Calculations on the (210) surface of Ag2CuTaTe4 [#111] with r2SCAN+rVV10 yield a surface energy of 0.57 J/m2.

Calculations on Sr3Ir4Si4 [#217] with r²SCAN yield a bulk modulus of 133 GPa.

With AFQMC on cohesion (with the RPA's size correction), we obtain for MgIn2Se2S2 [R-3m] a cohesive energy by AFQMC of 3.589 eV per atom and a share of the cohesive energy that comes from correlation of 39 %.

Calculations on iron dititanate [#63] with r2SCAN+U yield a density of 4.14 g/cm³ and an energy above competing phases of 2 meV/atom.

Calculations on KFe4Si3O12 [#1] with r2SCAN+U yield a density of 3.57 g/cm³ and an energy above competing phases of 33 meV/atom.

Calculations on the (10-11) surface of Ca3P2 [P-3m1] with r²SCAN (remark: perhaps lowered by a distortion) yield a surface energy of 0.71 J/m2.

Calculations on Mn6Fe7 [#12] (along: 0 0 1) with r²SCAN yield an ideal tensile strength along c of 3.48 GPa and a tensile strain at the peak stress of 14 %.

With r²SCAN, we obtain for YAM (YAM) a formation energy of -3.70 eV/atom.